First-principles data

* CeCo2B2C (space group I4/mmm): DFT-r2SCAN mass per unit volume 7.45 g/cc, energy relative to competing phases 6 meV atom⁻¹, cohesion energy 5.98 eV atom⁻¹, density of states at the Fermi energy 0.31 per eV per atom